1. SrAuZnSi<sub>2</sub> (I-4m2, No. 119), neutral vacant Sr site, 25-atom cell, from the pure elements: LDA (remark: doubtful: it includes the strain energy of another functional's geometry) formation enthalpy 4.37 eV
2. rock salt ScSe, Pd at the Sc position, 1 in 16: LDA (remark: doubtful: it includes the strain energy of another functional's geometry) energy of substitution 1.77 eV
3. Sr2Rh, (111) film, about 8 Å thick, with Na for the outermost Sr: MS-B86bl IP 2.75 eV
4. ordered Mg<sub>0.5</sub>Cd<sub>0.5</sub>Se<sub>0.75</sub>Te<sub>0.25</sub> (Cm, No. 8), neutral Cd interstitial, 32-atom cell, from the pure elements: LDA (remark: doubtful: it includes the strain energy of another functional's geometry) formation enthalpy 1.89 eV
5. Sc<sub>3</sub>HfC<sub>2</sub>Sb<sub>2</sub> (P3m1, No. 156), Lu at the Sc position (site 2 of 3), 1 in 12: PET-OMat-S (machine-learned potential) energy of substitution 0.19 eV
6. ScNaGe2O6 (001) surface (C2/c), thickness t = 10.7 Å: BEEF-vdW (remark: doubtful: it includes the strain energy of another functional's geometry) specific surface energy 1.12 J/m²
7. Nb2NiAl3 (P63/mmc), neutral Al-on-Nb antisite, 36-atom cell, from the pure elements: PBEsol formation enthalpy 1.46 eV
8. Zr4GaSb (P4/mcc), neutral Sb vacancy, 24-atom cell, from the pure elements: PBEsol formation enthalpy 2.48 eV
9. LaRh<sub>2</sub>Si<sub>2</sub>N (I4/mmm, No. 139): r2SCAN cell parameter a 4.030 Å, cell length c 11.72 Å
10. Cd<sub>2</sub>HgZn<sub>3</sub>S<sub>6</sub> (P3m1, No. 156), Sb at the S position (next to 1 Hg and 3 Zn), 1 in 18: r2SCAN (remark: doubtful: the moment doesn't fit the electron count, so bands are partly filled on this k-mesh) cell spin magnetic moment 0.556 μB, highest spin moment of any atom 0.140 μB
11. Nb<sub>2</sub>Si (I4/mcm, No. 140), (1 0 0) slab, 12.3 Å film: MVS N(E) within ~0.2 eV of E<sub>F</sub> 0.800 states/eV per atom
12. RbScTe<sub>2</sub> (R-3m, No. 166), (11-20) slab, 10.6 Å film: HSE06 specific surface energy 0.38 J/m²
13. Hf3TiC4 (Pmmm), neutral Ti-on-Hf antisite (site 2 of 2), 32-atom cell, from the pure elements: PET-OMat-S (machine-learned potential) formation enthalpy 0.45 eV
14. SnI2 (C2/m), sheet, 2 layers: optB88-vdW conduction band minimum below the vacuum level 4.08 eV
15. CaPdNi<sub>2</sub> (R-3m, No. 166), neutral vacant Pd site (6-fold site), 36-atom cell, from the pure elements: PBEsol formation enthalpy 2.34 eV
16. La<sub>2</sub>Rh<sub>3</sub>AuGa<sub>4</sub> (P-4m2, No. 115), neutral vacant Ga site (site 1 of 3), 30-atom cell: r2SCAN+SOC N(E) within ~0.4 eV of E<sub>F</sub> 0.606 states/eV per atom
17. CaV2O6 (C2/m), Sn substituting for V, 1 in 6: LDA+U+SOC cell spin magnetic moment 0.996 μB, highest spin moment of any atom 0.585 μB, maximum magnitude of the site-projected orbital moment 0.001 μB
18. Ti<sub>3</sub>Ir<sub>2</sub>Pt (P4/mmm, No. 123): r2SCAN volume 15.1 Å³/atom
19. Sr<sub>3</sub>Zr<sub>2</sub>PbO<sub>9</sub> (P-3m1, No. 164): mBEEF E<sub>form</sub> -3.00 eV per atom
20. V<sub>3</sub>C<sub>2</sub> (Cmcm, No. 63), (0 1 0) slab, 13.9 Å film: PBEsol work function Φ 4.65 eV
21. Ba<sub>2</sub>YbReO<sub>6</sub> (Fm-3m, No. 225), neutral vacant O site, 40-atom cell, from the pure elements: SevenNet-0 (machine-learned potential) formation enthalpy 4.85 eV
22. Ca<sub>2</sub>AsH (P4/nmm, No. 129), (1 0 0) slab, 8.7 Å film: HSE06 calculated energy band gap 1.97 eV
23. MgMnPd<sub>6</sub> (I4mm, No. 107), (1 0 0) slab, 9.7 Å film: AM05 (remark: doubtful: it includes the strain energy of another functional's geometry) specific surface energy 1.80 J/m²
24. MgGeO<sub>3</sub>, (110) thin film, about 8 Å thick, with S for the outermost O: HISS calculated energy band gap 2.35 eV